## Ge (P6_3/mmc), substitutional Bi on the Ge site at the I3 (T2) (0001) stacking fault, q = +1
r2SCAN (VASP) results
Bader charge of Bi (on the site nearest the fault plane): 0.0 e
shortest Bi-Ge distance (on the site nearest the fault plane): 2.691 Å
displacement of Bi off its site (on the site nearest the fault plane): 0.01 Å
Bader charge of Bi (far from the fault): 0.0 e
shortest Bi-Ge distance (far from the fault): 2.692 Å
displacement of Bi off its site (far from the fault): 0.01 Å

## the gas-phase dissociative electron attachment e⁻ + C2F5CH=CH2 → CF3CFCHCH2⁻ + F, parent molecule: 3,3,4,4,4-pentafluoro-1-butene
ωB97M-V//ωB97X-D3(BJ) results
remark: not checked against measurements
thermochemical threshold energy at 0 K: 2.92 eV

## amorphous InGaZnO4 generated with a cooling rate of 3 K/ps, O atom (bonded to 2 Ga and 1 Zn at 1.85 to 1.93 Å), defect-free, melt-quenched sample 7
r2SCAN meta-GGA results
remark: such values missed their lab check; a learned potential made the glass
quadrupole coupling C_Q of ¹⁷O: 3.89 MHz
field-gradient asymmetry η: 0.22

## otherwise hydrogen-terminated Si(110) surface, reaction SiH3* → SiH* + H2(g) (elimination from an adsorbed fragment; the group's H leaves with one of its own H atoms) at two bonded surface atoms (Ge-SiH3 and Ge-H), surface supercell of 1.25 nm²
rev-vdW-DF2//r2SCAN+rVV10 results
remark: not checked against measurements
activation barrier: 2.02 eV
reverse barrier (from the adsorbed products): 0.27 eV

## diamond cubic Si (Fd-3m), substitutional barium (Ba_Si)
r2SCAN with HSE06 band edges results
remark: a further charge may be stable
highest stable charge: 1 e
lowest stable charge: -1 e

## gas-phase ion-pair formation e⁻ + SiF3(OPh) → SiF2(OPh)⁺ + F⁻ + e⁻
ωB97M-V//ωB97X-D3(BJ) results
remark: not checked against measurements
thermochemical threshold energy at 0 K: 11.45 eV

## θ-Al2O3, fluorine–vacancy complex (F_O–V_O), ground-state configuration in each charge state
HSE06 hybrid DFT results
remark: the supercell may bias an open shell's anisotropy; its two charges lie on unlike sites or axes; a charge isn't stable at this strain; not checked against measurements
transition level above the valence band top at +2% biaxial strain in the (001) plane (0/-1): 5.581 eV

## amorphous SiO2 film surface with an areal OH density of 4.1/nm², tetrakis(dimethylamido)hafnium adsorbed on a full inhibitor layer of 1,3-diisopropylimidazol-2-ylidene (bound by IiPr + H* → C9H17N2*; 0.7 per nm²), supercell area of 1.45 nm²
transition-state theory on ωB97M-V//r2SCAN+rVV10 results
remark: not checked against measurements; one patch of a glass that a learned potential made; the slab has a lower form; with estimated vibrations
Arrhenius activation energy of molecular desorption (250 °C): 1.44 eV
log10 of the rate constant of molecular desorption in s⁻¹ (150 °C): 5.2
log10 of the rate constant of molecular desorption in s⁻¹ (250 °C): 8.5
log10 of the rate constant of molecular desorption in s⁻¹ (350 °C): 10.7